Calculated properties

NaLiPo (P4/nmm) by r2SCAN+rVV10 -> magnitude of the Li quadrupole coupling constant 0.0075 MHz, maximum lithium nuclear quadrupole resonance (NQR) frequency 0.0038 MHz, main component Vzz of the EFG tensor at Po 5.64 ×10²¹ V/m², EFG asymmetry (Po) 0.00
La6Mg3N (R-3m, rhombohedral) by r2SCAN -> closest La–N contact distance 2.52 Å, minimum Mg–Mg interatomic distance 3.53 Å
CoSb2F12 (P-1) by HSE06 -> calculated E_gap 4.61 eV
CsCeFeS3 (P21/m, monoclinic) by r2SCAN+rVV10 -> closest Fe–S contact distance 2.28 Å, closest Ce–S contact distance 2.81 Å, closest Cs–S contact distance 3.51 Å